First-principles data

gas-phase reaction W(CH₃)₆ + N₂H₄ → W(NH₂NH)(CH₃)₅ + CH₄ / transition-state theory with Eckart tunneling on ωB97M-V//ωB97X-D3(BJ) (remark: this method missed its lab check on rates) / log10 of the reaction probability per collision (100 °C, high-pressure limit): -14.7 / log10 of the reaction probability per collision (200 °C, high-pressure limit): -13.2 / log10 of the reaction probability per collision (300 °C, high-pressure limit): -12.1 / log10 of the reaction probability per collision (400 °C, high-pressure limit): -11.3
gas-phase protolysis Ni(EtCp)2 + N2H4 → Ni(NH2NH)(EtCp) + EtCpH, EtCpH: 1-ethylcyclopentadiene / transition-state theory with Eckart tunneling on r2SCAN-D4//ωB97X-D3(BJ) (remark: the same calculation in ωB97M-V missed its lab check on rates; needs a change of spin, so may be far slower) / log10 of the rate constant in cm³ molecule⁻¹ s⁻¹ (100 °C, triplet path, high-pressure limit): -30.0 / log10 of the rate constant in cm³ molecule⁻¹ s⁻¹ (200 °C, triplet path, high-pressure limit): -26.8 / log10 of the rate constant in cm³ molecule⁻¹ s⁻¹ (300 °C, triplet path, high-pressure limit): -24.7 / log10 of the rate constant in cm³ molecule⁻¹ s⁻¹ (400 °C, triplet path, high-pressure limit): -23.1
magnesium oxide (MgO), complex of N substituting for O and N substituting for O, in its lowest form at each charge / HSE06 (remark: not checked against measurements) / relaxation volume (charge -1, Fermi level at the valence band top): 7.1 Å³ / relaxation volume (charge -1, Fermi level at the conduction band bottom): -3.3 Å³
La-doped t-ZrO₂ (P42/nmc) with 6.25% cation substitution, 1.56% charge-compensating and 3.12% uncompensated O vacancies per O site, stress-free, one quasi-random Zr30La2O61 cell / PBEsol (remark: the same calculation in r2SCAN+rVV10 missed its lab check) / energy relative to the polar Pca21 phase: -15.3 meV per formula unit
H transfer from adsorbed HCHO to the surface, leaving adsorbed HCO, on Rh(111) already bearing 1.9 MeCp ligands per square nanometer, 1.57 nm² cell / harmonic transition-state theory on rev-vdW-DF2 (remark: this method missed its lab check on clean surfaces' barriers) / log10 of the forward rate constant in s⁻¹ (200 °C): 13.0 / log10 of the forward rate constant in s⁻¹ (300 °C): 13.1 / log10 of the forward rate constant in s⁻¹ (400 °C): 13.1 / log10 of the backward rate constant in s⁻¹ (300 °C, per site at unit coverages): 6.7
F/SiO₂(0001) (α-quartz, F coverage 9.7 nm⁻²), etch step (*O)2SiF2 + HF(g) + NH3(g) → (*O)SiF3 + *OH + NH3(g) (HF breaking the Si-O back bond, with NH3 as the proton's relay), 1.44 nm² cell / transition-state theory on r2SCAN+rVV10 (remark: this method missed its lab check on barriers; a barrierless path may exist; a higher saddle may lie on the way; the products lie above the transition state; the saddle covers only a later part of the step) / log10 of the rate constant of crossing the barrier in s⁻¹ (from the start of the path, 25 °C): 10.7 / log10 of the rate constant of crossing the barrier in s⁻¹ (from the start of the path, 250 °C): 11.6 / log10 of the rate constant of crossing the barrier in s⁻¹ (from the start of the path, 600 °C): 12.1
As₂Se₃ with an amorphous structure, one NH3 molecule, at one cell's lowest site, centred 1.93 Å from the nearest atom of the undisturbed glass, closest contact N to As 2.05 Å / r2SCAN on r2SCAN+rVV10 geometries (remark: not checked against measurements; a learned potential made the glass; bonds of the glass change) / solution energy (from the free gas, negative if bound): -0.49 eV
Si, complex of a substitutional In impurity and a substitutional Sn impurity, net spin 1 μB at charge 0 and 0 μB at charge -1 / HSE06 + one-dimensional multiphonon theory (remark: the pair isn't bound at some charges; from an extrapolated curve; other routes probably dominate; such values missed their lab check badly, and real capture can be far faster) / direct multiphonon capture cross-section at 450 K (hole capture at charge -1): 1.7e-14 cm² / direct multiphonon capture coefficient at 300 K (hole capture at charge -1): 1.5e-07 cm³/s / activation energy of the capture cross-section near 300 K (hole capture at charge -1): 0.04 eV
amorphous Ga-Zn-O with Ga:Zn = 5:1, O atom (bonded to 2 Ga and 1 Zn; 2.96 Å from the defect) at an O vacancy (charge 0; the missing O was bonded to 3 Ga; nearest metals Ga at 1.6 Å, Ga at 1.6 Å, Ga at 2.9 Å, Zn at 3.7 Å and Ga at 3.7 Å) / LAK on r2SCAN geometries (remark: such values missed their lab check; a learned potential made the glass) / quadrupole coupling C_Q of ¹⁷O: 4.75 MHz
clean W(110), C atom (in CH3Al; bonded to 3 H and Al) of the adsorbed product of the step AlMe2* → AlMe* + Me* (earlier: AlMe3 monomer dissociates at its bond to Me), coverage 0.88 per nm² / RPBE ΔSCF on r2SCAN+rVV10 geometries (remark: its lab check passed, but had no case like this; the product may have lower forms; a charge-transfer final state, so the main line may lie higher) / core-level C 1s binding energy (from the Fermi level, calibrated to one measured line): 283.47 eV
the gas-phase reaction Ca(Me-amd)2 + H2O → Ca(OH)(Me-amd) + HMe-amd, Me-amd: N,N'-dimethylacetamidinato / PBE0-D3(BJ) (remark: not checked against measurements) / reaction entropy at 298 K and 1 bar: 47 J/(mol K)
SiMe3(NMe2) adsorbed on hydroxylated monoclinic ZrO2(001), with 7.5 bridging OH per nm², coverage 0.93 per nm², intact / HSE06-D3//r2SCAN+rVV10 (remark: not checked against measurements) / adsorption energy (negative if bound): -1.06 eV
α-Al₂O₃, Ag interstitial defect, in its lowest form at each charge / HSE06 (remark: the supercell may bias an open shell's anisotropy; not checked against measurements) / slope of the formation energy with tensile biaxial strain in the (001) plane (charge +2, Fermi level at the valence band top): -175 meV/% / slope of the formation energy with tensile strain under uniaxial stress along [100] (charge +2, Fermi level at the valence band top, minimum over orientations): -88 meV/% / slope of the formation energy with tensile strain under uniaxial stress along [100] (charge +2, Fermi level at the valence band top, maximum over orientations): -48 meV/%
the reaction Mo(CH2CHCH2)Cp(CO)2* + O* → Mo(CH2CHCH2)(CO)2* + cyclo[CH(O)CHCHCHCH]* on Mo(321) precovered with 10.8 O per nm², 1.67 nm² cell / r2SCAN+rVV10//rev-vdW-DF2 (remark: the same calculation in rev-vdW-DF2 missed its lab check on clean surfaces' barriers; an adsorbed state may be short-lived; it may split as it lands; the barrier may be far too high, as the path may not begin at the reactant's lowest pose; only an estimate, as no saddle converged) / activation barrier from the separately adsorbed reactants: 3.16 eV
clean a-HfO₂, ligand transfer O* + SO2Cl2 → O-SO2Cl* + Cl*, which hands Cl to a top Hf atom (originally bonded to 5 O), 1.19 nm² cell / ωB97M-V//r2SCAN+rVV10 (remark: not checked against measurements; one patch of a glass that a learned potential made) / activation barrier (from the adsorbed state): 0.60 eV / transition-state energy (relative to the separated reactants): -0.53 eV
a-InGaZnO (In:Ga:Zn = 10:1:1), O atom (bonded to 3 In at 2.10 to 2.18 Å), defect-free, quenched sample 6 / LAK on r2SCAN geometries (remark: such values missed their lab check; a learned potential made the glass) / quadrupole coupling C_Q of ¹⁷O: 2.26 MHz
the reaction IrH(PF3)4* → Ir(PF3)4* + H* on Ir(111) precovered with 3.7 N per nm², 1.61 nm² cell / harmonic transition-state theory on RPBE//rev-vdW-DF2 (remark: the barrier may be too low, as DFT didn't follow the whole path; any barrier to entering the layer is left out) / log10 of the reaction probability per collision from the gas (300 °C, if the layer doesn't block it): -21.2
amorphous Ga-Zn-O with Ga:Zn = 1:2, Ga atom (bonded to 4 O; 2.99 Å from the defect) at an O vacancy holding one H (charge +1; as H on metal; the missing O was bonded to 1 Ga and 2 Zn; nearest metals Ga at 1.7 Å, Zn at 2.0 Å, Zn at 2.1 Å, Ga at 3.0 Å and Zn at 3.4 Å) / r²SCAN (remark: not checked against measurements; a learned potential made the glass; without the cell's charged background, about 0.2 eV higher per unit of positive charge; with the core hole its sign may differ) / initial-state Ga 1s binding-energy shift (relative to its element's mean in the defect-free film): 0.09 eV / initial-state Ga 1s binding-energy shift (relative to the same atom without the defect): 0.28 eV
wet-etch step in which HF in water breaks the Nb-O bond of the Nb₂O₅ cluster model NbO(OH)₂-ONbO(OH)₂, 3 further explicit waters, etchant at 1 mol/L, a path on which the metal first binds the new group / r2SCAN-D4/SMD//B3LYP-D4 (remark: this method missed its lab check; the change with temperature is unreliable; the metal has fewer neighbors than in many solids, so may react far more easily than its film; the metal may hold too few waters; ωB97M-V's barriers on metals are below measured ones; forms with a further bridge, which can be much lower, were left out) / log10 of the Eyring rate per bond in s⁻¹ (80 °C, 1 mol/L of etchant): 8.1
θ-TaN(0001), with a full layer of NH in the places of the next N, Ta atom (in Cl3Ta; bonded to 3 Cl, and to 3 N of the surface) of the adsorbed product of the step N-TaCl4* + H → N-TaCl3* + HCl (earlier: TaCl5 binds at N-H and loses Cl as HCl), coverage 1.12 per nm² / RPBE ΔSCF on r2SCAN+rVV10 geometries (remark: its lab check passed, but had no case like this; an idealized termination; the program warned about the relaxation's electronic state; the slab is probably too thin, so it may be 0.4 eV off; its calibration, in a metal, may not carry over; the product may have lower forms; less sure for a transition metal in a compound) / core-level Ta 4f7/2 binding energy (from the Fermi level, calibrated to one measured line): 24.18 eV
a-InGaZnO (In:Ga:Zn = 1:3:2), O atom (bonded to 1 In, 1 Ga and 2 Zn; 2.33 Å from the defect) at interstitial H (charge -1; as H on metal; nearest metals In at 1.9 Å, Ga at 1.9 Å, Zn at 2.0 Å, Ga at 3.1 Å and Ga at 3.3 Å) / LAK on r2SCAN geometries (remark: such values missed their lab check; a learned potential made the glass; usually not the lowest form at this charge) / quadrupole coupling C_Q of ¹⁷O: -1.24 MHz
reaction Ru(Me-amd)2(CO)2(g) + 6 AlH3(N(CH3)3)(g) → RuAl6(s) + 6 N(CH3)3(g) + 4 HCN(g) + 2 CO(g) + 8 H2(g) + 4 CH4(g), Me-amd: N,N'-dimethylacetamidinate / RPBE//rev-vdW-DF2 (remark: this method missed its lab check, putting depositions too far uphill) / electronic reaction energy: -0.46 eV / reaction free energy with each gas at 1 bar (200 °C): -12.10 eV / reaction free energy with each gas at 1 bar (300 °C): -14.32 eV / reaction free energy with each gas at 1 bar (400 °C): -16.54 eV
Hf₀.₅Zr₀.₅O₂:Ba (Pca2₁, 6.25% cation-site substitution, 3.12% of O sites vacant for charge balance), clamped to the polar phase's (001) plane at -2% biaxial strain, in its own lowest orientation, one quasi-random Hf15Zr15Ba2O62 cell / r2SCAN+rVV10 / effective coordination number of Ba: 6.7 / mean bond length of Ba: 2.612 Å / effective coordination number of Hf: 6.6 / mean bond length of Hf: 2.125 Å / effective coordination number of Zr: 6.4 / mean bond length of Zr: 2.137 Å
4H-SiC [P6₃mc, hexagonal], complex of As substituting for Si and a H interstitial defect, on the quasi-cubic site of Si, net spin 1 μB at charge +1 and 0 μB at charge 0, in a metastable form at charge +1 / HSE06 (remark: one charge is never the lowest (negative U); such values missed their lab check) / relaxation energy (charge +1, from the geometry of charge 0): 0.54 eV / Huang Rhys factor (charge +1, from the geometry of charge 0): 8.1 / effective phonon energy (charge +1, along the +1/0 configuration coordinate): 61 meV / relaxation energy (charge 0, from the geometry of charge +1): 0.62 eV / Huang Rhys factor (charge 0, from the geometry of charge +1): 8.6 / effective phonon energy (charge 0, along the +1/0 configuration coordinate): 68 meV
Nb [Im-3m, cubic], N interstitial defect, 108-site supercell / r²SCAN (remark: not checked against measurements) / site preference energy (by which it's more stable than N off-centre on a vacant Nb site, with any replaced atom going to the bulk): 2.58 eV
CF₄ adsorbed on the bare (100) facet of Cu, coverage 0.99 per nm², intact / vdW-DF2 (remark: the same calculation in r2SCAN+rVV10 missed its lab check) / adsorption energy (negative if bound): -0.16 eV
fluorinated rutile SnO2(110), with 9.3 F per nm², reaction Sn* + 4 F* + 2 NH3(g) → Sn vacancy + SnF2(NH2)2(g) + 2 HF(g) at a top Sn atom (originally bonded to 5 O and 1 F), 1.29 nm² cell / rev-vdW-DF2//r2SCAN+rVV10 (remark: r2SCAN+rVV10 missed its lab check on which materials etch; sensitive to the slab's thickness) / overall reaction energy per atom removed: 5.38 eV
bare anatase TiO2(101), Si atom (bonded to 3 H and N) of intact adsorbed SiH3(NiPr2), coverage 0.86 per nm² / PBEsol ΔSCF on r2SCAN+rVV10 geometries (remark: its lab check passed, but had no case like this) / core-level Si 2p3/2 binding energy (from the vacuum level of the adsorbate-free surface, calibrated to one measured line): 106.17 eV
Ru(0001)/amorphous SiO₂/Ru(0001) with an excess of 1.1 O atoms nm⁻², O atom (bonded to 1 Si at 1.60 Å and 1 Ti at 1.85 Å with an angle of 140°; bonded to the added Ti; 3.4 Å into the amorphous SiO2 from the electrode's outer plane) at Ti on Si's site (2.6 Å into the amorphous SiO2 from the electrode's outer plane) in a stack / r²SCAN (remark: one small model of the interface) / Bader charge of O (ground state): -1.47 e / gain of electrons on the atom with a core hole (in the bands within about 1 eV of the Fermi level): 0.00
indium phosphide (InP) [F-43m, cubic], periodically ordered alloy containing 1 Sb_P per 8 P lattice sites, neutral In8P7Sb cell of symmetry F-43m, in tension along [111], other stresses relaxed / r²SCAN / true tensile stress (at 15% tensile strain): 11.2 GPa / true tensile stress (at 17.5% tensile strain): 11.0 GPa / true tensile stress (at 20% tensile strain): 7.44 GPa
GaN(0001), with H on three in four of the top Ga atoms, recoil ejection of N from the surface, kick along the outward normal to the N atom, which has 4 N-Ga bonds to the surface and lies 2.31 Å below the highest atom, 1.05 nm² cell at 0 K, one trajectory after a recoil of 11.93 eV / r2SCAN molecular dynamics / force pulling the N back (at 4.29 fs): 3.77 eV/Å / force pulling the N back (at 8.95 fs): 4.15 eV/Å / force pulling the N back (at 13.29 fs): 5.60 eV/Å / force pulling the N back (at 20.12 fs): 3.30 eV/Å / force pulling the N back (at 27.63 fs): 2.77 eV/Å / force pulling the N back (at 37.94 fs): 0.91 eV/Å
GaAs(100)-(2×2), ending in As-S pairs, recoil ejection of Ga from the surface, kick along the outward normal to the Ga atom, which has 3 Ga-As and 1 Ga-S bonds to the surface and lies 1.50 Å below the highest atom, 1.28 nm² cell at 0 K / PBEsol on r2SCAN geometries (remark: not checked against measurements) / frozen-atom removal energy (to take neutral Ga far away with every atom frozen): 6.59 eV